Calculations on Rb3Ge2Cl7 (space group I4/mmm) with r²SCAN+rVV10 yield a conduction-band effective mass of 0.30 m_e.
Calculations on MgPd8Ga2 (space group C2/m, No. 12) with r²SCAN yield an electric field gradient (EFG) Vzz at magnesium nuclei of -0.72 ×10²¹ V/m², a quadrupole asymmetry parameter for magnesium of 0.27, a magnitude of e²qQ/h at the Mg site of 3.44 MHz, a highest Mg NQR frequency of 1.02 MHz, an electric field gradient (EFG) Vzz at gallium nuclei of -3.55 ×10²¹ V/m² and a quadrupole asymmetry parameter for gallium of 0.67.
With r²SCAN, we obtain for MgNi7Sb2 (space group I4/mmm, No. 139) a Ni 3d PDOS at EF (states/eV/Ni atom) of 0.79, a Sb 5s PDOS at EF (states/eV/Sb atom) of 0.035 and a Sb 5p PDOS at EF (states/eV/Sb atom) of 0.41.
With r²SCAN, we obtain for Y2Cu2B2CN (space group P4mm, No. 99) a real part of the dielectric function at 633 nm of -8.2 and an Im(ε) at 633 nm of 12.
Calculations on Cs3Ac2NpSe6 (space group C2/m) with r²SCAN+rVV10 yield a magnitude of the Np spin magnetic moment with spin-orbit coupling of 3.63 μB.
With r²SCAN+U, we obtain for Sr2ScUO6 (space group P21/c, No. 14) a conduction-band effective mass of 2.00 m_e.
With r²SCAN, we obtain for MgAu6 (space group P4/mmm, No. 123) an unscreened free-carrier plasma energy ħω_p of 6.36 eV, a smallest principal Drude plasma energy ħω_p of 6.17 eV, a −ε′/ε″ (633 nm) of 1.5, a solar absorptance of an opaque sample of 28 %, a fraction of daylight transmitted by a 10-nm-thick film of 39 % and a hyperbolic bandwidth of 0.00 eV.
Calculations on Ca4Ni2Zn3 (space group C2/m, No. 12) with r²SCAN yield an average Ca Bader charge of 1.22 e, an average Ni Bader charge of -1.15 e and an average Zn Bader charge of -0.86 e.
With r²SCAN, we obtain for Ca4RhCu (space group C2/c) a distance between the nearest calcium and rhodium atoms of 2.87 angstrom and a distance between the nearest calcium and copper atoms of 2.97 angstrom.
Calculations on La3YAl8 (space group R3m, No. 160) with r²SCAN yield a CIELAB lightness of 82, a redness (a*) of -3, a CIE 1976 b* coordinate of 2 and a C* of 3.
Calculations on Ba2AuGa3 (space group Fmmm) with r²SCAN yield a ρλ figure of merit along the worst transport axis of 65.9 ×10⁻¹⁶ Ω m².
With r²SCAN, we obtain for Zr5AsP4 (space group Immm, No. 71) an interband imaginary permittivity ε″ at 0.5 eV of 51, an interband imaginary permittivity ε″ at 0.75 eV of 22, an interband imaginary permittivity ε″ at 1 eV of 15, an interband imaginary permittivity ε″ at 1.25 eV of 11, an interband imaginary permittivity ε″ at 1.5 eV of 8.4 and an interband imaginary permittivity ε″ at 2 eV of 7.4.